Computed values

gas-phase TS connecting the reactants Si(OCH3)3(CH2CH2CH3) and SiF(OSiH3)3 with the products SiF(OCH3)2(CH2CH2CH3) and Si(OCH3)(OSiH3)3, singlet path; second reactant: a molecular model of a fluoride; surface modeled: silica by ωB97X-D3(BJ) => imag. freq. (abs. value) 60 1/cm, Hirshfeld fragment charge (first reactant) 0.09 e